Simulation summary

crystal; system; method; remark; result
pristine GaN(10-10); "C atom (in C2H3O2; bonded to 2 O and C) of reacted acetic acid (split into C2H3O2 (on Ga) and H (on N)), 1.01 nm⁻² coverage"; r²SCAN ΔSCF on r²SCAN+rVV10 geometries; "not checked against measurements; other products may be lower; less sure, as electrons probably drifted into a level that the hole pulls down"; "C 1s binding energy shift relative to C bonded to 2 O and C in gas-phase AcOH -1.63 eV; relaxation contribution to the C 1s chemical shift, referenced to carbon bonded to 2 O and one C in the free AcOH molecule -2.70 eV"
Ir(111) surface with a 1/4 ML (2×2) oxygen overlayer in fcc hollow sites; "C atom (in C5H4N; bonded to N and C, and to O of the surface) of reacted pyridine (split into C5H4N (on Ir and O) and H (on Ir)), 0.98 nm⁻² coverage"; r²SCAN ΔSCF on r²SCAN+rVV10 geometries; "not checked against measurements; other products may be lower"; "core-level C 1s binding-energy shift (relative to C bonded to H, N and C in gaseous pyridine, after adding the adsorbate-free surface's work function) 0.72 eV; initial-state part of the C 1s shift (relative to C bonded to H, N and C in gaseous pyridine, after adding the adsorbate-free surface's work function) 3.06 eV; final-state (screening) part of the C 1s shift (relative to C bonded to H, N and C in gaseous pyridine, after adding the adsorbate-free surface's work function) -2.34 eV"
bare α-Al2O3(0001); "C atom (bonded to 3 H and C; one of 4 alike) of intact adsorbed Zr(NEtMe)4, coverage 0.73 per nm²"; PBEsol ΔSCF on r²SCAN+rVV10 geometries; not checked against measurements; core-level C 1s binding-energy shift (relative to C bonded to 3 H and C in gaseous Zr(NEtMe)4) -0.17 eV
pristine RuAl(110); "C atom (bonded to 3 H and Si; one of 3 alike) of intact adsorbed SiMe3(NMe2), 1.00 nm⁻² coverage"; RPBE ΔSCF on r²SCAN+rVV10 geometries; "not checked against measurements; the hole is probably overscreened in this small cell; a charge-transfer final state, so the main line may lie higher"; C 1s core-level shift vs. C bound to 3 H and Si in gas-phase DMATMS after adding the work function of the adsorbate-free surface 0.07 eV
bare, unpassivated amorphous InGaZnO4; "C atom (in C2H5; bonded to 3 H and C) of reacted GaEt3 (split into C4H10Ga (on O) and C2H5 (on Ga)), 0.86 nm⁻² coverage"; HSE06 ΔSCF on r²SCAN+rVV10 geometries; "not checked against measurements; one small patch, and a learned potential made the glass; other products may be lower"; C 1s binding energy shift relative to C bonded to 3 H and C in gas-phase GaEt3 -0.20 eV
pristine p(2×2)-reconstructed Ge(100) with buckled dimers; "C atom (in C2H5Zn; bonded to 3 H and C) of reacted ZnEt2 (split into C2H5Zn (on Ge) and C2H5 (on Ge)), 0.78 nm⁻² coverage"; r²SCAN ΔSCF on r²SCAN+rVV10 geometries; "not checked against measurements; other products may be lower"; "core-level C 1s binding-energy shift (relative to C bonded to 3 H and C in gaseous ZnEt2) -1.28 eV; initial-state part of the C 1s shift (relative to C bonded to 3 H and C in gaseous ZnEt2) 0.44 eV; final-state (screening) part of the C 1s shift (relative to C bonded to 3 H and C in gaseous ZnEt2) -1.72 eV"
bare monoclinic ZrO2(-111); "C atom (in C2H3O2; bonded to 3 H and C) of reacted acetic acid (split into C2H3O2 (on Zr) and H (on O)), coverage 0.75 per nm²"; r²SCAN ΔSCF on r²SCAN+rVV10 geometries; "not checked against measurements; other products may be lower"; "C 1s binding energy shift relative to C bonded to 3 H and C in gas-phase AcOH -0.87 eV; initial-state C 1s CLS vs. C with 3 H and one C as nearest neighbors in AcOH vapor 0.30 eV; relaxation contribution to the C 1s chemical shift, referenced to carbon bonded to 3 H and one C in the free AcOH molecule -1.17 eV"
Ru(0001)-(2×2) with 0.25 ML of O in hcp sites; C atom (bonded to 3 F and C) of intact adsorbed CF3COOH, 0.99 nm⁻² coverage; RPBE ΔSCF on r²SCAN+rVV10 geometries; not checked against measurements; C 1s core-level shift relative to C bonded to 3 F and one C in gas-phase CF3COOH after adding the work function of the adsorbate-free surface -1.83 eV
amorphous SiO2 with 4.1 OH per nm²; "C atom (in C7H18NSi, which has no bond to the surface; bonded to 2 H and 2 C; one of 2 alike) of reacted trimethyl(pyrrolidino)silane (turned into C7H18NSi (with H from the slab, with no bond to the surface)), coverage 0.69 per nm²"; r²SCAN ΔSCF on r²SCAN+rVV10 geometries; "not checked against measurements; one small patch, and a learned potential made the glass; the surface is metastable, as it has a lower form; other products may be lower"; "core-level C 1s binding-energy shift (relative to C bonded to 2 H and 2 C in gaseous SiMe3(NC4H8)) 0.20 eV; initial-state part of the C 1s shift (relative to C bonded to 2 H and 2 C in gaseous SiMe3(NC4H8)) 0.97 eV; final-state (screening) part of the C 1s shift (relative to C bonded to 2 H and 2 C in gaseous SiMe3(NC4H8)) -0.77 eV"
clean Rh(111) surface; "C atom (bonded to 3 H and Si; C-Si 1.87 Å; one of 3 alike) of intact adsorbed SiMe4, 1.01 nm⁻² coverage"; PBEsol ΔSCF on r²SCAN+rVV10 geometries; "not checked against measurements; the hole is probably overscreened in this small cell; a charge-transfer final state, so the main line may lie higher"; core-level C 1s binding-energy shift (relative to C bonded to 3 H and Si in gaseous SiMe4, after adding the adsorbate-free surface's work function) -0.15 eV
(111) face of TiN with a full O adlayer, one-third H-capped, occupying the positions of the missing next N layer; "C atom (in C2H8N, which has no bond to the surface; bonded to 3 H and N; one of 2 alike) of reacted HNMe2 (turned into C2H8N (with H from the slab, with no bond to the surface)), 1.08 nm⁻² coverage"; RPBE ΔSCF on r²SCAN+rVV10 geometries; "not checked against measurements; an idealized termination; other products may be lower; the hole is probably overscreened in this small cell; a charge-transfer final state, so the main line may lie higher"; core-level C 1s binding-energy shift (relative to C bonded to 3 H and N in gaseous HNMe2, after adding the adsorbate-free surface's work function) -0.37 eV
adsorbate-free β-Si3N4(0001); C atom (bonded to 2 C and O, and to N of the surface) of intact adsorbed acetylacetone (enol), 0.67 nm⁻² coverage; HSE06 ΔSCF on r²SCAN+rVV10 geometries; "not checked against measurements; the surface is metastable, as it has a lower form; at best metastable, as a reacted form is lower"; C 1s BE relative to C coordinated to O and 2 C in acetylacetone vapor (1.31, 1.38 and 1.49 Å from the adjacent heavy atoms) 0.93 eV